{"formula": "Pd9In2Te", "sg": "P4/mmm", "xc": "r2SCAN meta-GGA", "unscreened plasma energy of free electrons [eV]": 2.82, "least unscreened plasma energy over polarisations [eV]": 2.38, "plasmonic quality −ε1/ε2 at 633 nm": 0.22, "sunlight absorbed by an opaque piece [%]": 37, "daylight through a 10 nm film [%]": 18, "width of hyperbolic range [eV]": 0.00}
{"formula": "Hf2Ti3N4", "sg": "P-3m1", "xc": "r2SCAN meta-GGA", "unscreened plasma energy of free electrons [eV]": 4.07, "least unscreened plasma energy over polarisations [eV]": 3.84, "lowest plasmon [eV]": 15.79, "plasmonic quality −ε1/ε2 at 633 nm": 0.52, "sunlight absorbed by an opaque piece [%]": 38, "daylight through a 10 nm film [%]": 40}
{"formula": "Ti2RhZn", "sg": "P4/mmm", "xc": "r2SCAN meta-GGA", "unscreened plasma energy of free electrons [eV]": 4.21, "least unscreened plasma energy over polarisations [eV]": 3.29, "lowest plasmon [eV]": 13.81, "plasmonic quality −ε1/ε2 at 633 nm": 0.14, "sunlight absorbed by an opaque piece [%]": 43, "daylight through a 10 nm film [%]": 28}
{"formula": "Ni6AlB2", "sg": "Immm", "xc": "r2SCAN meta-GGA", "unscreened plasma energy of free electrons [eV]": 2.75, "least unscreened plasma energy over polarisations [eV]": 2.32, "lowest plasmon [eV]": 21.22, "plasmonic quality −ε1/ε2 at 633 nm": 0.25, "sunlight absorbed by an opaque piece [%]": 37, "daylight through a 10 nm film [%]": 23}
{"formula": "La3MgGa2", "sg": "P4/mmm", "xc": "r2SCAN meta-GGA", "unscreened plasma energy of free electrons [eV]": 2.94, "lowest plasmon [eV]": 11.34, "plasmonic quality −ε1/ε2 at 633 nm": 0.19, "sunlight absorbed by an opaque piece [%]": 38, "daylight through a 10 nm film [%]": 21, "width of hyperbolic range [eV]": 0.00}
{"formula": "Pd4Cu3Ga2", "sg": "P-3m1", "xc": "r2SCAN meta-GGA", "unscreened plasma energy of free electrons [eV]": 5.99, "least unscreened plasma energy over polarisations [eV]": 3.99, "lowest plasmon [eV]": 12.90, "plasmonic quality −ε1/ε2 at 633 nm": 0.83, "sunlight absorbed by an opaque piece [%]": 31, "daylight through a 10 nm film [%]": 36}
{"formula": "Ta3WIr4", "sg": "Pmmm", "xc": "r2SCAN meta-GGA", "unscreened plasma energy of free electrons [eV]": 6.14, "least unscreened plasma energy over polarisations [eV]": 5.51, "lowest plasmon [eV]": 13.91, "sunlight absorbed by an opaque piece [%]": 40, "daylight through a 10 nm film [%]": 20, "width of hyperbolic range [eV]": 0.00}
{"formula": "NiZn2", "sg": "P4/mmm", "xc": "r2SCAN meta-GGA", "unscreened plasma energy of free electrons [eV]": 6.78, "least unscreened plasma energy over polarisations [eV]": 5.49, "lowest plasmon [eV]": 13.14, "plasmonic quality −ε1/ε2 at 633 nm": 0.27, "sunlight absorbed by an opaque piece [%]": 36, "daylight through a 10 nm film [%]": 38}